Simulation summary

We ran r2SCAN+rVV10 on a Br substitutional on S (5-fold site) in monoclinic CsLiMgS2 in C2/m (substitution level 1/12) (remark: doubtful) and found that its substitution energy is 2.0 eV.

When S substituting for O (site 1 of 2) in Mn2InTaO6 in R3 (1 in 24) is calculated with HSE06 (remark: doubtful: it includes the strain energy of another functional's geometry), the substitution energy is 3.4 eV.

We ran PET-OMAD-S (machine-learned potential) on a S substitutional on As in monoclinic In5N2PAs2 in Cm (substitution level 1/6) and found that its substitution energy is -1.1 eV.

We ran PBEsol on a Zr substitutional on Ta (site 3 of 3) in tetragonal Ta5W3 in P4/mmm (substitution level 1/20) and found that its substitution energy is 0.7 eV.

We ran GAM on Li substituting for Sn in Cu2ZnSnSe4 in I-42m (1 in 4) (remark: doubtful: it includes the strain energy of another functional's geometry) and found that its substitution energy is 0.6 eV.

We ran OFR2 on a Sn substitutional on Nb (site 1 of 4) in orthorhombic Nb6WIr in Amm2 (substitution level 1/24) (remark: doubtful: it includes the strain energy of another functional's geometry) and found that its substitution energy is 0.6 eV.

When Se substituting for As in AgIn2AsS2 in I-4m2 (1 in 5) is calculated with HSE06 (remark: doubtful: it includes the strain energy of another functional's geometry), the substitution energy is 0.3 eV.

We ran r²SCAN on an As substitutional on B in w-BN (substitution level 1/36) and found that its substitution energy is 12.6 eV.

When a Ga substitutional on Si (site 2 of 2) in trigonal W2TiSi2C5 in P3m1 (substitution level 1/8) is calculated with TM (remark: doubtful: it includes the strain energy of another functional's geometry), the substitution energy is 0.9 eV.

When a Ge substitutional on Sn in tetragonal CaSnS2 in P4/nmm (substitution level 1/8) is calculated with PBEsol, the substitution energy is 0.5 eV.

We ran BEEF-vdW on Fe substituting for Au in Sr2CoAuN in P4/mmm (1 in 6) (remark: doubtful: it includes the strain energy of another functional's geometry) and found that its substitution energy is 3.1 eV.

When a Si substitutional on Sn (site 5 of 5) in monoclinic Sn5Ge8C in Cm (substitution level 1/15) is calculated with AM05 (remark: doubtful: it includes the strain energy of another functional's geometry), the substitution energy is -0.2 eV.